Computed values

Q: What does SCAN give for trigonal PtPdRuO6 (No. 149) (remark: doubtful: it includes the strain energy of another functional's geometry)?
A: The RuPd2O6–RuPt2O6 mixing energy (P-31m endmembers as reference) is -3.103 meV per atom.